ordered Mg0.5Cd0.5O [R-3m] was studied in r2SCANh, where its volume equals 11.1 Å³/atom.
Sb6O13 [C2] was studied in r²SCAN, where its calculated band gap equals 2.08 eV.